According to rev-vdW-DF2, NH2 adsorbed on Mo(321) precovered with 1.8 acac per nm² (1.67 nm² cell, acac: acetylacetonate) (remark: this method missed its lab check on clean surfaces; the layer has a lower arrangement that the search missed; the clean surface's cell may differ in width) has a coverage-induced change in adsorption energy from the clean surface (positive if weaker) of 0.06 eV.
At the rev-vdW-DF2 level, NH2 on the COD-covered Ru(0001) surface (1.3 COD nm⁻²) (1.59 nm² cell, cod: 1,5-cyclooctadiene) (remark: this method missed its lab check on clean surfaces; the clean surface's cell may differ in width) shows a coverage-induced change in adsorption energy from the clean surface (positive if weaker) of 0.14 eV.